Computed values

Crystal & Space group & Theory & Average volume per atom [Å^3/atom] \\
\hline
RuZr2 & I4/mmm & DFT (r2SCAN) & 19.1 \\